r2SCAN run on KBaHg4 in Imm2 finished: reflectance (450 nm) = 45 %, reflectance (550 nm) = 45 %, reflectance (633 nm) = 47 %, reflectance (650 nm) = 47 %